Computed values

barium tetratitanate in Pmmn, orthorhombic, free holes by HSE06 + spin-orbit coupling (remark: The holes are so heavy that they may hop rather than move in bands, which the calculation assumes) -> peak thermoelectric power factor per relaxation time at 300 K 14 ×10¹⁰ W/(m K² s), peak thermoelectric power factor per relaxation time at 600 K 21 ×10¹⁰ W/(m K² s), peak thermoelectric power factor per relaxation time at 900 K 24 ×10¹⁰ W/(m K² s)
LiLa2FeO6 in R-3, rhombohedral by r2SCAN+U -> avg. on-site spring constant k of Li 65 N/m, avg. on-site spring constant k of La 161 N/m, avg. on-site spring constant k of Fe 506 N/m, avg. on-site spring constant k of O 171 N/m
CaZnOSe in P63mc, electrons by HSE06 + spin-orbit coupling -> 300 K Seebeck coefficient when doped to 1e+18 carriers per cubic centimeter -306 μV/K, 300 K Seebeck coefficient when doped to 1e+19 carriers per cubic centimeter -129 μV/K, 300 K Seebeck coefficient when doped to 1e+20 carriers per cubic centimeter -34 μV/K
ScNbS4 in C2/m, monoclinic, free holes by r2SCAN + spin-orbit coupling (remark: The undoped crystal's own electrons and holes change the coefficient by 10 μV/K or more up to 10²⁰ per cm³ at 300 K, up to 10²⁰ at 600 K and up to 10²⁰ at 900 K, and the second set's often at heavier doping and lower temperature too. Those values, of which some even have their sign reversed, hang on the gap, and on giving electrons and holes the same relaxation time. r2SCAN usually makes a gap too narrow. HSE06 gives these bands a gap of 0.32 eV) -> 300 K Seebeck coefficient when doped to 1e+18 carriers per cubic centimeter -19 μV/K, 300 K Seebeck coefficient when doped to 1e+19 carriers per cubic centimeter 18 μV/K, 300 K Seebeck coefficient when doped to 1e+20 carriers per cubic centimeter 132 μV/K, 300 K Seebeck coefficient when doped to 1e+21 carriers per cubic centimeter 47 μV/K